phonons at Γ and the response to a field (r²SCAN) predicts that Pb2MgO3 in Pnma has an effective PO phonon energy ħω_PO of 29 meV.
phonons at Γ and the response to a field (r²SCAN) gives galena (lead monosulfide) an effective PO phonon energy ħω_PO of 27 meV.
phonons at Γ and the response to a field (r²SCAN) predicts that FNaO4SZn in C2/c, monoclinic has an effective PO phonon energy ħω_PO of 29 meV.
phonons at Γ and the response to a field (r²SCAN+rVV10) predicts that S2Sb in C2/m, monoclinic has an effective PO phonon energy ħω_PO of 27 meV.
r2SCAN meta-GGA gives KNaO in P4/nmm (temperature: 300, carriers: electrons, doping: 19) an effective PO phonon energy ħω_PO of 39 meV and a longitudinal modulus CL as entered in AMSET of 68 GPa.
r2SCAN meta-GGA predicts that Mg2SnGeP4 in I-4 (temperature: 900, carriers: electrons, doping: 19) has an effective PO phonon energy ħω_PO of 45 meV and a longitudinal modulus CL as entered in AMSET of 111 GPa.
r2SCAN meta-GGA gives Cu2GeS2Te2Zn in C2, monoclinic (temperature: 300, carriers: electrons, doping: 19) an effective PO phonon energy ħω_PO of 28 meV and a longitudinal modulus CL as entered in AMSET of 107 GPa.
phonons at Γ and the response to a field (r²SCAN) predicts that BiRhO3 (bismuth rhodium oxide) in Pnma, orthorhombic has an effective PO phonon energy ħω_PO of 32 meV.
r2SCAN meta-GGA gives layered α-lithium aluminium oxide (temperature: 300, carriers: electrons, doping: 19) an effective PO phonon energy ħω_PO of 92 meV and a longitudinal modulus CL as entered in AMSET of 308 GPa.
r2SCAN meta-GGA gives Ga2GeTe in I-42d, tetragonal (temperature: 900, carriers: electrons, doping: 19) an effective PO phonon energy ħω_PO of 22 meV and a longitudinal modulus CL as entered in AMSET of 98 GPa.